| Compound | Symmetry | System | experiment | Theory | Calculated VBM–CBM gap [eV] |
|---|---|---|---|---|---|
| SrPbHf2O6 | P4/mmm | - | - | PBE | 3.44 |
| SnSSe | - | 2D sheet | - | HSE06@PBE | 1.63 |
| Nb2VN3 | P-3m1 | at 1.5 gigapascals | - | LDA | 0.00 |
| spinel zinc thiochromite | - | -1% axial strain in the [001] direction | - | r²SCAN | 0.93 |
| HgCd2STe2 | P3m1 | - | - | HSE06 | 0.36 |
| Ag2AuSn | P3m1 | - | - | PBE+rVV10L | 0.00 |
| InAl2Sb3 | I-4m2 | - | - | GLLB-SC | 1.51 |
| gallium nitride | P-6m2 | - | GaN (2H, P63mc): band gap 3.39 eV (direct) | GW (G0W0 from PBE) | 2.25 |